Computed values

At the LAK on r2SCAN geometries level, an In atom (with a share of the trapped electrons; neighbours O at 2.09, 2.12 and 2.34 Å; nearest metal Zn at 2.95 Å; 3.65 Å from the defect) at interstitial H (charge -1; as a hydroxyl; nearest metals Zn at 2.7 Å, In at 2.7 Å, In at 2.8 Å, Zn at 2.8 Å and In at 3.0 Å) in amorphous In-Zn oxide (In:Zn = 1:1) (remark: such values missed their lab check, which had only other elements; a learned potential made the glass; it may ionize in a larger cell; metals trap two of the electrons, and in HSE06 such forms are almost never as stable as charge +1; includes a lasting rearrangement of the glass; the sign means little, as η is near 1) shows an indium-115 quadrupolar coupling C_Q of -352 MHz and an asymmetry parameter η of the electric field gradient tensor of 0.92. According to r2SCAN, a Ga atom (bonded to 4 O; 3.86 Å from the defect) at an O vacancy holding one H (charge +1; as H on metal; the missing O was bonded to 2 In, 1 Ga and 1 Zn; nearest metals Ga at 1.7 Å, Zn at 2.0 Å, In at 2.6 Å, In at 2.9 Å and Ga at 3.2 Å) in amorphous InGaZnO4 with a low mass density of 5.53 g cm⁻³ (remark: such values missed their lab check; a learned potential made the glass) has a ⁷¹Ga C_Q of -7.3 MHz and an asymmetry parameter η of the electric field gradient tensor of 0.54. At the HSE06 on r2SCAN geometries level, Cr_i at the undissociated 60° dislocation core in cubic Si (Fd-3m, #227) (Burgers vector 1/2⟨110⟩, line along ⟨110⟩, glide plane (111), core structure: glide set, with a 5/7 ring and its core atoms paired along the line, one defect per 15.4 Å of line) (remark: not checked against measurements) shows a thermodynamically stable defect charge state at the core, midgap Fermi level of 1 e and a lowest-formation-energy charge state in the bulk crystal, E_F at midgap of 1 e. According to PBEsol, a random distribution of nitrogen vacancies in cubic TaN (Fm-3m, #225) (defect-to-lattice-site ratio 2.9:100, corresponding to 6% of the nitrogen positions) (remark: the perfect host distorts too) has a minimum N–N nearest-neighbor distance of 2.77 angstrom, a smallest separation between any nitrogen atom and its nearest tantalum neighbour of 2.11 angstrom and a minimum Ta–Ta nearest-neighbor distance of 2.76 angstrom. According to r2SCAN+rVV10, an O atom (in CH2O; bonded to C, and to 2 Mo of the surface) of the adsorbed product of the step OMe* → H2C=O* + H* (earlier: OMe is adsorbed alone) on bare Mo(110) (coverage 0.89 per nm²) (remark: the product may have lower forms) has an O-C bond distance of 1.43 angstrom, a min. O-Mo bond length (to surface) of 2.07 angstrom, a longest O–Mo bond length to the surface of 2.20 angstrom and a perpendicular height above the outermost heavy atom of the adsorbate-free substrate of 1.7 angstrom. According to optB86b-vdW, parallel bilayer InSe sliding from the AbbA BccB to the AbbA CaaC configuration (layers pressed together at 2 GPa, registry given from bottom to top, anions as capital letters) (remark: not checked against measurements; sensitive to the choice of valence shells) has a shear DW energy (FK model) of 0.932 eV/nm, a formation energy of a tensile domain wall within the FK model of 1.546 eV/nm and a FK-model width of a tensile domain boundary of 3.77 nm. At the HSE06 level, a vacancy of Sn in free-standing monolayer 1T-SnS2 (remark: the same atoms are lower as another defect; such sites, shapes and spins missed their lab check) shows a total magnetic moment (spin only) in charge state +2 of 0.0 μ_B, a total magnetic moment (spin only) in charge state +1 of 1 μ_B, a total magnetic moment (spin only) in charge state 0 of 0.0 μ_B, a total magnetic moment (spin only) in charge state -1 of 1 μ_B and a total magnetic moment (spin only) in charge state -2 of 0.0 μ_B. According to ωB97M-V/C-PCM//B3LYP-D4, HCl attack on a NbO(OH)2-ONbO(OH)2 cluster representing Nb2O5 with Nb–O bond rupture in aqueous medium (pathway with the new ligand coordinating to the metal first, 3 additional explicit waters, preformed etchant complex at 1 mol/L) (remark: this method missed its lab check; the metal has fewer neighbors than in many solids, so may react far more easily than its film; the metal may hold too few waters; ωB97M-V's barriers on metals are below measured ones; forms with a further bridge, which can be much lower, were left out) has a Δ‡G at 25 °C (greatest increase from the reactants or any preceding local minimum) of 79.7 kJ/mol and a log₁₀(k_TST/s⁻¹) per bond (25 °C, [preassociated etchant] = 1 M) of -1.2. According to ωB97M-V without VV10//ωB97X-D3(BJ), gaseous Hf(NEtMe)3 (name: tris(ethylmethylamido)hafnium) (remark: not checked against measurements) has an isotropic static electronic polarizability of 29.2 Å^3. According to r2SCAN+rVV10//rev-vdW-DF2, splitting of chemisorbed CH3O into adsorbed HCHO and a hydrogen adatom on Al-terminated RuAl(100) (remark: the same calculation in rev-vdW-DF2 missed its lab check; a structure isn't fully relaxed) has a barrier height from the adsorbed reactant to the transition state of 1.57 eV. At the r2SCAN with semicore states level, a Ga atom (bonded to 5 O at 1.89 to 1.99 Å) in amorphous Ga2O3 (defect-free, quenched sample 3) (remark: such values missed their lab check; a learned potential made the glass) shows a ⁷¹Ga C_Q of 31.6 MHz. According to LAK on r2SCAN geometries, an O atom (bonded to 3 In and 1 Zn; 2.88 Å from the defect) at an O vacancy (charge +2; the missing O was bonded to 3 In and 1 Zn; nearest metals Zn at 2.1 Å, In at 2.5 Å, In at 2.8 Å, In at 2.9 Å and Zn at 3.2 Å) in non-crystalline In–Ga–Zn oxide with [In]:[Ga]:[Zn] = 5:1:3 (remark: such values missed their lab check; a learned potential made the glass; includes a lasting rearrangement of the glass) has a ¹⁷O quadrupolar coupling constant C_Q of -2.98 MHz. At the DD-PBE0 level, vacant O site in amorphous In–Ga–Zn oxide (In:Ga:Zn = 2:1:3) (mean over sites, E_F = E_c, versus ½O2) (remark: a learned potential made the glass; not checked against measurements; some of its traps are shallow in r2SCAN, and may ionise in a larger cell) shows a formation energy at charge 0 of 3.45 eV. At the r2SCAN + transition-state theory with a kT/h prefactor level, a Si dangling bond (backed by three Si, a model of the Pb1 centre) near the interface of SiO2 on (001)-oriented Si (0.6 Å into the Si from interface 2, total charge 0, reaction: Si-H + NH3 → Si-NH2 + H2) (remark: one path at one site in one model; an end point may not be fully relaxed; more than one step, with one saddle converged; not checked against measurements) shows a log10(k_reverse [s⁻¹]) at 125 °C, incl. ZPE of -6.6 and a log10(k_reverse [s⁻¹]) at 400 °C, incl. ZPE of 1.6. According to LC-ωPBE-D3(BJ)/SMD//B3LYP-D4, the aqueous-phase H2O2 oxidation of the Si-Si bond in a Si(GeH3)2(OH)-SiH3 cluster representing SiGe (extra explicit H2O: 3, etchant: 1 mol/L, path: alternative to lowest found, mechanism: multistep oxidation) (remark: this method missed its lab check) has a Δ‡G at 25 °C (greatest increase from the reactants or any preceding local minimum) of 142.1 kJ/mol. At the PBEsol level, cleavage along a (0001) plane doped with V at Co sites in hexagonal Co (P6_3/mmc, #194) (4.78 V atoms/nm² (1 per 4 primitive surface cells), charge-neutral supercell, cleaved between atomic layers 1.98 Å apart) shows a maximum atomic moment m_max at a rigid cleavage opening of 2.2 Å of 1.77 μ_B and a maximum atomic moment m_max in the large-separation limit of rigid cleavage of 1.76 μ_B. According to HSE06 on r2SCAN+rVV10 geometries, ZnO (wurtzite), Be content 25% of cation sites ((0001) growth plane, -1% biaxial strain, disorder represented by a single quasi-random Zn36Be12O48 supercell) (remark: this method missed its lab check) has a calculated energy band gap (counting any defect levels) of 3.42 eV. According to B3LYP-D4/C-PCM, the second transition state in the aqueous oxidation of the Ge-Si bond of Ge(SiH3)F2-SiH3 (a cluster model of SiGe) by HO2⁻ (3 further explicit waters, etchant at 1 mol/L, multistep oxidation; at this point: Si-O forms, Ge-Si breaks and Ge-O breaks) has a distance between the central Ge and the leaving Si of 2.420 angstrom and a magnitude of the unstable-mode frequency of 103 cm^-1. According to transition-state theory on optB88-vdW//r2SCAN+rVV10, tricarbonyl(trimethylenemethane)ruthenium adsorbed on a full inhibitor layer of benzenethiol (bound by PhSH + NH2* → C6H5S* + NH3; 3.4 per nm²) on amorphous Si3N4 with surface densities of 4.3 NH2 and 4.3 NH per nm² (A = 1.16 nm² per cell) (remark: not checked against measurements; one patch of a glass that a learned potential made; the slab has a lower form; with estimated vibrations) has a lg(k_des/s⁻¹), molecular desorption, T = 150 °C of 11.2 and a lg(k_des/s⁻¹), molecular desorption, T = 250 °C of 12.5. At the B2GP-PLYP-D3(BJ)//ωB97X-D3(BJ) level, the gas-phase electron-impact dissociative ionization e + TaF5(C2H4) → TaF4(C2H4)⁺ + F + 2e (remark: not checked against measurements) shows a thermochemical threshold at 0 K of 12.96 eV. At the RPBE//rev-vdW-DF2 level, orthorhombic NbBr5 (Pnma, #62) (remark: not checked against measurements) shows a ΔH_f (from solid Nb and Br₂ gas) of -0.86 eV atom⁻¹. At the transition-state theory on r2SCAN+rVV10 level, the reaction Zr-O + H2O → Zr-OH + H-O of one molecule with one Zr-O bond in a-Zr2Al2O7 (representative scissile bond of 2.06 Å, attacked Zr center 8-fold coordinated by O, departing O 3-fold by Zr, angled 111° and 121° from that bond) (remark: not checked against measurements; a learned potential made the glass; other bonds change too; may be several orders of magnitude too high; the search is unsure in glasses with a metal; the highest of 2 saddles; includes the molecule's move from another atom, where it may react more easily; rough, as the saddle's unstable mode wasn't resolved; the attacked bond doesn't fully break; a higher saddle may lie on the way; no tunnelling or back reaction) shows a log₁₀ k (k in s⁻¹, from the reactant complex, 25 °C) of -7.4. At the r2SCAN-D4/SMD//B3LYP-D4 with no outer waters and a literature proton hydration energy level, the aqueous half-reaction [Cu(C3H4N2)2(H2O)4]²⁺ + e⁻ ⇌ [Cu(C3H4N2)2]⁺ + 4 H2O (ligand, in any protonation state: pyrazole) (remark: the same calculation in ωB97M-V/SMD missed its lab check; the method's mean absolute error on like measurements is 0.26 V) shows a standard electrode potential relative to the standard hydrogen electrode (SHE) of 0.60 V. According to HSE06//r2SCAN+rVV10, initially bare anatase TiO2(101), after replacing 0.9 O per nm² by S (surface area of 1.16 nm² per cell) has a modification-induced vacuum level shift, measured against the potential deep inside the slab of 0.18 eV. At the ωB97M-V//ωB97X-D3(BJ) level, the gas-phase dissociative electron attachment e⁻ + CuCl(NMe3) → Cu(NMe3)⁻ (as loosely held pieces) + Cl (remark: not checked against measurements) shows a thermochemical threshold at 0 K of 4.37 eV. According to ωB97M-V/SMD//B3LYP-D4, the wet-etch step in which aqueous F⁻ breaks the Si-Ge bond of the SiGe cluster model SiH(SiH3)2-GeH3 (3 extra explicit H2O, [etchant] = 1 M, associative pathway) (remark: this method missed its lab check; ωB97M-V's barriers for Ge and SiGe are far above those from measured etch rates) has an in vacuo electronic energy contribution to the free energy of activation at 25 °C of -20.3 kJ/mol, a contribution of implicit solvation to the free energy of activation at 25 °C of 69.4 kJ/mol, a zero-point correction to the Gibbs free energy barrier at 25 °C of -7.9 kJ/mol, a thermal enthalpy term ΔH‡_therm of the Gibbs energy of activation at 25 °C of 1.0 kJ/mol and a −TΔ‡S (25 °C) of 50.8 kJ/mol. According to transition-state theory on HSE06-D3(BJ)//r2SCAN+rVV10, (cyclopentadienyl)tris(dimethylamido)hafnium adsorbed on a full inhibitor layer of methanesulfonic acid (bound by MeSO3H + OH* → CH3SO3* + H2O; 4.2 per nm²) on a-HfO2 with an OH site density of 6.7 sites/nm² (1.19 nm² supercell, gas pressure 10 Pa) (remark: not checked against measurements; one patch of a glass that a learned potential made; with estimated vibrations) has a log10 θ_eq of the intact molecule at 250 °C, neglecting reactions of -7.7. According to RPBE//rev-vdW-DF2, CH3CH2CH3* → CH3CH2CH2* + H* on Rh(111) (remark: the reactant is unbound in this method, so this means little) has a barrier height from the adsorbed reactant to the transition state of 0.86 eV. At the ωB97X-D3(BJ) level, the gas-phase reaction SiCl(CH3)3 + SiF(OSiH3)3 → SiF(CH3)3 + SiCl(OSiH3)3 (second reactant: a molecular model of a fluoride; surface modeled: silica) shows a bond length r(Si–Cl) (reactant 1, reacting bond) of 2.08 angstrom, a Mayer's bond order for the reacting silicon-chlorine bond in the first-listed reactant of 1.09, a Hirshfeld charge of Si in the first reactant of 0.39 e, a bond distance d(Si–F) (reactant 2, reacting bond) of 1.58 angstrom, a Mayer bond order (MBO) of the reactive Si–F bond in the second reactant of 1.22 and a q_Hirshfeld(Si) at the reaction site in reactant 2 of 0.63 e. At the r2SCAN level, an O atom (bonded to 4 Ga; 2.31 Å from the defect) at interstitial H (charge -1; as H on metal; nearest metals Ga at 1.7 Å, Ga at 1.8 Å, Ga at 2.3 Å, Ga at 2.8 Å and In at 3.3 Å) in non-crystalline In-Ga oxide of metal composition In:Ga = 1:5 (remark: such values missed their lab check; a learned potential made the glass; usually not the lowest form at this charge) shows a ¹⁷O quadrupolar coupling constant C_Q of -3.10 MHz and an asymmetry parameter η of the electric field gradient tensor of 0.33. At the ωB97X-D3(BJ) level, the gas-phase ligand exchange MoOF4 + BH3 → MoH(O)F3 + BH2F shows a bond length r(Mo–F) (reactant 1, reacting bond) of 1.84 angstrom, a Mayer's bond order for the reacting molybdenum-fluorine bond in the first-listed reactant of 0.90, a Hirshfeld charge of Mo in the first reactant of 1.13 e, a bond distance d(B–H) (reactant 2, reacting bond) of 1.20 angstrom, a Mayer bond order (MBO) of the reactive B–H bond in the second reactant of 0.98 and a B Hirshfeld charge (reactant 2) of 0.18 e. According to HSE06, ZrNCl (β form, freestanding monolayer) with C in place of one Cl atom (remark: such sites, shapes and spins missed their lab check) has a total magnetic moment (spin only) in charge state 0 of 1 μ_B, a C–N bond length to the nearest neighbor (q = 0) of 1.42 angstrom, an atomic charge of C by Bader partitioning, total charge 0 of -0.51 e, a total magnetic moment (spin only) in charge state -1 of 0.0 μ_B, a C–N bond length to the nearest neighbor (q = -1) of 1.48 angstrom and an atomic charge of C by Bader partitioning, total charge -1 of -0.94 e.